4H-carborundum, molybdenum in an interstitial position, 4H polytype, charge +2, spin 1, about Cs symmetry, nucleus: Mo with 6 C at 2.13 to 2.30 Å and 6 Si at 2.20 to 2.57 Å, part of the defect and with the most spin | HSE06 (remark: transition-metal guests' couplings missed their lab check; the ground state is unsure; the orbital term is left out, and may be large) | ⁹⁵Mo HFC tensor principal component closest to zero: 33.3 MHz | intermediate-magnitude principal value of the ⁹⁵Mo hyperfine tensor: 59.0 MHz | largest-magnitude principal value of the ⁹⁵Mo hyperfine tensor: 67.0 MHz | ⁹⁵Mo Fermi-contact coupling A_FC (core-polarization part): 10.4 MHz